r2SCAN with HSE06 band edges gives Zr on Sc's site in CaSc2TiO6 (R3) (site 3a at 0 0 0.22) (remark: further charges may be stable) a number of singly occupied orbitals in the +1 charge state of 0.00 and a number of singly occupied orbitals in the 0 charge state of 1.

r²SCAN predicts that the (110) surface of lanthanum tungsten oxide La2WO6 (No. 31) (top layer O, then 2 O, half a layer of W, La2O, 2 O, O and LaO2, from the bulk band edges) has an ionisation energy of 6.7 eV.

r2SCAN+rVV10 with HSE06 band edges predicts that the point defect Hg_Mg in ordered Mg0.25Hg0.75Te (No. 215) (defect formation energy minimized over growth conditions) (remark: Its formation energy is below zero at every Fermi level, so either the crystal takes up this defect in bulk, or a competing phase that would limit it isn't listed) has an E_form at the VBM (q = +2) of 0.55 eV and an E_form at the VBM (q = 0) of -0.11 eV.

r²SCAN predicts that CuB2O4 (No. 122) has a net spin moment of 0.1 μB/atom.